Formula  Symmetry  Case  Theory  Remark  Result  measured
tetragonal Nb3 Si1  P4<sub>2</sub>/n  constrained to the Zr<sub>3</sub>Si lattice  r2SCAN meta-GGA  -  nearest-neighbor distance averaged over all atoms 2.751 angstrom; mean first-shell distance ⟨R⟩ for the Nb site 3.152 angstrom  -
cubic Ni1 O1  Fm-3m  -  revPBE  not the ground state  electronic DOS in a window of about ±0.2 eV centered on the Fermi energy 0.353 states/eV per atom; average Fermi velocity 2.707 10⁵ m/s; near-E<sub>F</sub> spin polarization 19.85 %; maximum spin magnetic moment on a single atom 1.568 μB  ordered moment = 2 μB (for Ni, bulk)